* Tl2PoBr6 [Fm-3m]: r2SCAN+rVV10 mass per unit volume 6.06 g/cm3, energy relative to competing phases 24 meV/atom, cohesive energy per atom 2.52 eV atom⁻¹
* NaGaBrCl3 [Cm]: r2SCAN+rVV10 mass per unit volume 2.86 g/cm3, energy relative to competing phases 26 meV/atom, cohesive energy per atom 3.15 eV atom⁻¹
* lithium copper silicide (Li5Cu2Si2) [P-3m1]: r2SCAN+rVV10 mass per unit volume 3.05 g/cm3, energy relative to competing phases -18 meV/atom, cohesive energy per atom 3.16 eV atom⁻¹, DOS at the Fermi level 0.13 per eV per atom
* CoTeSeCl2 [Cm]: r2SCAN+rVV10 mass per unit volume 4.84 g/cm3, energy relative to competing phases 120 meV/atom, cohesive energy per atom 3.09 eV atom⁻¹